DFT results

AgCuRb2Se4Zn2 in #12 (-2.4% strain along [100], no Poisson relaxation) was studied in DD-r2SCANH, where its computed smallest direct gap equals 3.423 eV.

CdCu2SSe3Sn in #8 was studied in r2SCAN meta-GGA, where its lowest optical phonon at the zone centre (negative if imaginary) equals 50.30 cm⁻¹.